Simulation summary

m-HfO2, Au substituting for Hf, charge -2, spin 1/2, about C1 symmetry, nucleus: O with 3 Hf at 2.13 to 2.18 Å and 1 Au at 2.23 Å, 2.23 Å from the atom with the most spin by PBEsol on HSE06 geometries => ¹⁷O isotropic hyperfine coupling constant -64.6 MHz, A_dip(¹⁷O) (A∥ = A_iso + 2A_dip) -20.0 MHz, quadrupolar coupling constant χ of oxygen-17 -2.60 MHz, ∫(ρ↑ − ρ↓) dV over the atom's Voronoi cell 0.127 electrons
quartz (SiO2) (P3_221), C substituting for O adjacent to Sn substituting for Si, charge -1, spin 1/2, about C1 symmetry, nucleus: O with 2 Si at 1.60 to 1.61 Å, 3.22 Å from the atom with the most spin by PBEsol on HSE06 geometries => ¹⁷O isotropic hyperfine coupling constant -4.56 MHz, A_dip(¹⁷O) (A∥ = A_iso + 2A_dip) -1.08 MHz, quadrupolar coupling constant χ of oxygen-17 -5.15 MHz, ∫(ρ↑ − ρ↓) dV over the atom's Voronoi cell 0.011 electrons